compound, space group, system, theory, P-wave modulus M at small strain [GPa]
SiO2, P3121, "α-quartz structure, in uniaxial strain normal to (11-20), lateral lattice held", DFT-r2SCAN, 85.0
lithium tantalum oxide LiTaO3, R3c, "LiNbO3 structure, strained along the (0001) normal, in-plane lattice vectors fixed", DFT-r2SCAN, 291
GaAs, F-43m, "in uniaxial strain normal to (111), lateral lattice held", DFT-r2SCAN, 151
SiC, P63mc, "4H, loaded perpendicular to the (11-20) planes, transverse cell dimensions clamped", DFT-r2SCAN, 528
cobalt silicide CoSi2, Fm-3m, "fluorite-type structure, in uniaxial strain normal to (100), lateral lattice held", DFT-r2SCAN, 267
MoSi2, I4/mmm, "C11b structure, in uniaxial strain normal to (001), lateral lattice held", DFT-r2SCAN, 539
Rh, Fm-3m, "one-dimensional strain normal to (100), laterally clamped", DFT-r2SCAN, 450
gallium oxide Ga2O3, C2/m, "monoclinic β-Ga₂O₃ type, a > c > b, β = 104°, strained along the (001) normal with no transverse strain", DFT-r2SCAN, 356
titanium nitride TiN, Fm-3m, "one-dimensional strain normal to (111), laterally clamped", DFT-r2SCAN, 542
GaN, P63mc, "wurtzite structure, in uniaxial strain normal to (0001), lateral lattice held", DFT-r2SCAN, 397
Ta, Im-3m, "one-dimensional strain normal to (111), laterally clamped", DFT-r2SCAN, 301